When Pt6GeSi2 in No. 69 (+1.6% biaxial strain in the (001) plane) is calculated with r2SCAN meta-GGA, the DOS near E_F (about ±0.2 eV) is 0.250 states/eV per atom and the half-trace of the in-plane stress tensor (compression negative) is 6.444 GPa.
We ran DFT-LDA on ReW2S4Se2 in No. 8 and found that its DOS near E_F (about ±0.2 eV) is 0.513 states/eV per atom.
We ran HISS on GaFeLu2C in No. 123 and found that its DOS near E_F (about ±0.2 eV) is 0.344 states/eV per atom.
We ran HSE06 hybrid DFT on Pt2Pb5 in R-3m and found that its DOS near E_F (about ±0.2 eV) is 0.482 states/eV per atom, its Voigt–Reuss–Hill shear modulus is 19.00 GPa, its aggregate Young's modulus Y (VRH) is 52.07 GPa, its C11 is 94.64 GPa, its C12 is 54.79 GPa and its C13 is 57.61 GPa.
We ran WC on TaHf3N in No. 221 and found that its DOS near E_F (about ±0.2 eV) is 0.555 states/eV per atom.
We ran DFT-LDA on TaCo2Al3 in P4/mmm and found that its DOS near E_F (about ±0.2 eV) is 0.501 states/eV per atom.
We ran WC on 1T-PdSe2 in No. 164 (+2.4% uniaxial strain along [0001], other dimensions held) and found that its DOS near E_F (about ±0.2 eV) is 0.407 states/eV per atom and its ⟨v_F⟩ is 4.785 10⁵ m/s.
We ran DFT-LDA on Pt2ScSi2 in No. 139 (on the lattice of TbPt2Si2) and found that its DOS near E_F (about ±0.2 eV) is 0.673 states/eV per atom.
When ordered Au2Te0.5Se2.5 in No. 87 is calculated with r2SCAN+D3(BJ), the DOS near E_F (about ±0.2 eV) is 0.406 states/eV per atom.
When FeCo3B4 in Pm (-2.25% uniaxial strain along [010]) is calculated with DFT (PBEsol), the DOS near E_F (about ±0.2 eV) is 0.536 states/eV per atom, the electron spin polarization in an energy window around E_F is -40.21 %, the largest local magnetic moment (spin contribution) is 0.870 μ_B, the energy relative to the unstrained structure is 3.982 meV per atom and the σ_uniaxial (tensile > 0) is -7.537 GPa.
We ran HSE06 hybrid DFT on Sn2TiSc3N2 in No. 156 (+1.6% biaxial strain in the (0001) plane, other dimensions held) and found that its DOS near E_F (about ±0.2 eV) is 0.330 states/eV per atom, its energy relative to the unstrained structure is 8.049 meV per atom and its half-trace of the in-plane stress tensor (compression negative) is 4.837 GPa.
We ran optB86b-vdW on Ag5La in No. 216 and found that its DOS near E_F (about ±0.2 eV) is 0.571 states/eV per atom.
When Cu2Ti in No. 63 (+1.5% uniaxial strain along [001]) is calculated with DFT-LDA, the DOS near E_F (about ±0.2 eV) is 0.598 states/eV per atom.
When AgYSi in No. 189 is calculated with DFT (PBEsol), the DOS near E_F (about ±0.2 eV) is 0.163 states/eV per atom.
We ran DFT (PBEsol) on AlLu4Mg3 in No. 123 and found that its DOS near E_F (about ±0.2 eV) is 0.829 states/eV per atom, its Voigt–Reuss–Hill shear modulus is 29.73 GPa, its aggregate Young's modulus Y (VRH) is 74.90 GPa, its C11 is 70.99 GPa, its C12 is 40.34 GPa and its C13 is 46.04 GPa.
We ran HSE06 hybrid DFT on Co2Sc in No. 227 (remark: doubtful: the cell isn't fully relaxed) and found that its DOS near E_F (about ±0.2 eV) is 0.517 states/eV per atom, its electron spin polarization in an energy window around E_F is -8.53 %, its C11 is -302.3 GPa, its C12 is 342.5 GPa, its C44 is -446.4 GPa and its largest local magnetic moment (spin contribution) is 1.848 μ_B.
We ran TPSS on AuNiAg2 in No. 123 (at 6 GPa) (remark: doubtful: the average over energy may be far from the value at the Fermi level itself, and can even change the other way) and found that its DOS near E_F (about ±0.2 eV) is 0.592 states/eV per atom.
When PtW3 in No. 223 (+2% biaxial strain in the (001) plane, other dimensions held) is calculated with DFT (PBEsol), the DOS near E_F (about ±0.2 eV) is 0.943 states/eV per atom, the energy relative to the unstrained structure is 28.59 meV per atom and the half-trace of the in-plane stress tensor (compression negative) is 14.09 GPa.
When B2 InTe is calculated with HSE06 hybrid DFT, the DOS near E_F (about ±0.2 eV) is 0.433 states/eV per atom and the ⟨v_F⟩ is 9.467 10⁵ m/s.
We ran DFT (PBEsol) on V2CrSi6 in C222 (+1% biaxial strain in the (100) plane) and found that its DOS near E_F (about ±0.2 eV) is 0.604 states/eV per atom, its energy relative to the unstrained structure is 3.542 meV per atom and its half-trace of the in-plane stress tensor (compression negative) is 4.645 GPa.
We ran vdW-DF-cx on Ag5Cd2 in P-1 (on the lattice of Ag5Zn2) and found that its DOS near E_F (about ±0.2 eV) is 0.269 states/eV per atom.
When HfPd4Zn in F-43m is calculated with OFR2, the DOS near E_F (about ±0.2 eV) is 0.569 states/eV per atom.
We ran HSE06 hybrid DFT on Ba2FePbS6 in P4/mmm and found that its DOS near E_F (about ±0.2 eV) is 0.237 states/eV per atom, its electron spin polarization in an energy window around E_F is 6.10 % and its largest local magnetic moment (spin contribution) is 3.578 μ_B.
We ran DFT (PBEsol) on IrRhCo8 in No. 156 and found that its DOS near E_F (about ±0.2 eV) is 1.043 states/eV per atom, its electron spin polarization in an energy window around E_F is -21.55 % and its largest local magnetic moment (spin contribution) is 1.744 μ_B.
When Pt7Cr in No. 139 (+1.5% uniaxial strain along [001]) is calculated with DFT (PBEsol), the DOS near E_F (about ±0.2 eV) is 1.359 states/eV per atom, the electron spin polarization in an energy window around E_F is 33.88 %, the largest local magnetic moment (spin contribution) is 2.427 μ_B and the σ_uniaxial (tensile > 0) is 3.329 GPa.
When ZnCuRhMg in No. 47 is calculated with HSE06 hybrid DFT, the DOS near E_F (about ±0.2 eV) is 0.210 states/eV per atom and the ⟨v_F⟩ is 8.975 10⁵ m/s.
When CuAg2NTe4 in No. 82 is calculated with DFT (PBEsol), the DOS near E_F (about ±0.2 eV) is 0.405 states/eV per atom.
We ran DFT (PBEsol) on phi-In2Ag in No. 140 (-1.5% uniaxial strain along [001]) and found that its DOS near E_F (about ±0.2 eV) is 0.396 states/eV per atom.
When Y3CoZn2 in P4/mmm is calculated with DFT (PBEsol) (remark: doubtful), the DOS near E_F (about ±0.2 eV) is 0.777 states/eV per atom.
We ran r2SCAN meta-GGA on Ga3NiCo2 in No. 123 (-1.5% biaxial strain in the (001) plane, other dimensions held) and found that its DOS near E_F (about ±0.2 eV) is 0.417 states/eV per atom, its energy relative to the unstrained structure is 7.191 meV per atom and its half-trace of the in-plane stress tensor (compression negative) is -6.561 GPa.
When Gd2Rh3Al in R-3m is calculated with M06-SX, the DOS near E_F (about ±0.2 eV) is 0.262 states/eV per atom, the electron spin polarization in an energy window around E_F is 14.44 % and the largest local magnetic moment (spin contribution) is 6.989 μ_B.
We ran AM05 on NiCu3 in No. 123 and found that its DOS near E_F (about ±0.2 eV) is 0.578 states/eV per atom and its ⟨v_F⟩ is 4.843 10⁵ m/s.